{"formula": "perovskite-phase SrHfO3 with 1 nitrogen and 1 fluorine co-substituted for oxygen in every 8 formula units", "case": "most stable configuration found, fully relaxed, P1 symmetry, pseudocubic a ≤ b ≤ c, clamped single-domain values at 0 K", "xc": "PBEsol", "remark": "the same calculation in r2SCAN+rVV10 missed its lab check", "mean static dielectric constant ε0": 28.9, "εs along a": 29.2, "static dielectric tensor component εbb": 27.9, "static εr along c": 29.5}
{"formula": "silicon-doped tetragonal HfO2 (P42/nmc) with 3.12% of cation sites taken by Si and 3.12% of O sites empty without charge compensation", "case": "fully relaxed, single Hf31SiO62 SQS", "xc": "LDA", "remark": "the same calculation in r2SCAN+rVV10 missed its lab check; the cell is held, and may deform if free; functionals disagree widely", "tr(ε^S)/3 (static, relative)": 40.9, "lowest principal clamped static permittivity ε^S": 21.6, "intermediate principal value of the clamped static dielectric tensor": 49.3, "largest principal low-frequency dielectric constant, clamped (fixed strain)": 51.8}